Calculated properties

r2SCAN meta-GGA predicts that Al$_{2}$Hf$_{3}$N$_{5}$ (P3m1, No. 156) (remark: the magnetic order is undecided) has a magnetic moment per atom of 0.00 Bohr magnetons per atom. r2SCAN+rVV10 predicts that 1T-SnSe$_{2}$ has a ΔH$_{f}$ of -0.44 eV atom⁻¹. Measurements on SnSe2 (P-3m1) find a formation enthalpy of -121.34 kJ/mol. r2SCAN meta-GGA predicts that Sn$_{3}$Si (P-1, No. 2) has an average volume per atom of 31.1 Å³ per atom. r2SCAN meta-GGA gives KBa3CrTiRu2O12 (Cmme) (remark: the magnetic order is undecided) a magnetic moment per atom of 0.15 Bohr magnetons per atom. r2SCAN meta-GGA gives P4Se2S8 (I41/amd) a mass density of 2.13 g/cm3, an E$_{compound}$ − E$_{competing}$ phases of 10 meV per atom and an atomisation energy per atom of 3.20 eV atom⁻¹. r2SCAN+rVV10 gives Ni$_{2}$ZnAs$_{2}$ (P3m1, No. 156) a mass density of 7.77 g/cm3, an E$_{compound}$ − E$_{competing}$ phases of 162 meV per atom, an atomisation energy per atom of 3.65 eV atom⁻¹ and an electronic DOS g(E$_{F}$) of 0.50 per eV per atom. r2SCAN+rVV10 gives AuInMoS4 (P21) a mass density of 5.97 g/cm3, an E$_{compound}$ − E$_{competing}$ phases of 67 meV per atom and an atomisation energy per atom of 4.19 eV atom⁻¹. r2SCAN meta-GGA predicts that Ca$_{4}$SiO$_{2}$ (P4/nmm, No. 129) has a mass density of 2.74 g/cm3, an E$_{compound}$ − E$_{competing}$ phases of 70 meV per atom and an atomisation energy per atom of 4.69 eV atom⁻¹. r2SCAN+rVV10 gives GeSb4Se4 (R-3m) an average volume per atom of 28.1 Å³ per atom. r2SCAN meta-GGA predicts that Fe4Rh3Ir9 (P4/mmm) has a bulk modulus B$_{0}$ of 293 GPa. r2SCAN meta-GGA gives Ca2NF (R-3m) an average volume per atom of 15.3 Å³ per atom. r2SCAN meta-GGA gives RuReO$_{4}$ (P2$_{1}$, No. 4) a maximum local magnetic moment of 0.25 μB, a magnetization of 0.00 T, an absolute spin polarisation at the Fermi level of 0.00 % and an energy by which FM order is favored over the best competing order of -15 meV per magnetic atom. r2SCAN meta-GGA predicts that AgPtAuO$_{2}$ (C2/m, No. 12) has a maximum local magnetic moment of 0.13 μB, a magnetization of 0.01 T, an absolute spin polarisation at the Fermi level of 8 % and an energy by which FM order is favored over the best competing order of 8.6 meV per magnetic atom. r2SCAN meta-GGA predicts that U$_{2}$Ir$_{3}$Zn (P6$_{3}$/mmc, No. 194) has a rigidity modulus of 54 GPa and an elastic modulus of 147 GPa. r2SCAN meta-GGA gives Na$_{2}$BaSiO$_{4}$ (P2$_{1}$3, No. 198) a magnetic moment per atom of 0.00 Bohr magnetons per atom. r2SCAN+U predicts that MnTi2GeO6 (P-31m) has a ΔH$_{f}$ of -2.35 eV atom⁻¹.